DFT results

| Formula | Symmetry | System | Functional | Remark | Mean outward shift of the defect site's first shell of neighbours [Å] | Largest shift of a host atom [Å] |
|---|---|---|---|---|---|---|
| B₁₂P₆As₃BiSb₂ | #6 | As_B⁰ (site 9 of 9), supercell of 24 atoms | r2SCAN | doubtful: the cell, or its vacuum, may be too small for this result | 0.334 | 0.479 |